{"compound": "tetragonal HfO2:Ca,Ta (P42/nmc, 3.12% Ca and 6.25% Ta relative to all cations)", "system": "zero stress, one Hf29Ta2CaO64 special quasirandom structure (SQS)", "method": "DFT-PBEsol", "remark": "not checked against measurements; the tetragonal cell is distorted, and is tetragonal only on average", "calculated band gap (counting any defect levels) [eV]": 3.8}
{"compound": "cubic rocksalt (B1) ZnO with 8.33% cobalt substitution on the cation sublattice", "system": "zero stress, one Zn44Co4O48 special quasirandom structure (SQS)", "method": "HSE06 on r²SCAN+rVV10 geometries", "remark": "this method missed its lab check", "calculated band gap (counting any defect levels) [eV]": 2.5}